DFT results

1. W-site Ir in amorphous WN, averaged over the different sites: r2SCAN (remark: not checked against measurements; a learned potential made the glass; some hops differ from the host atom's; only 2 sites gave a value; sites were chosen for an easy hop of the host's atom) binding energy of the solute–V_W pair at neighbouring sites (positive = bound) 0.24 eV, excess activation energy of vacancy-mediated hopping over W's own (hop barrier difference less vacancy binding) -0.32 eV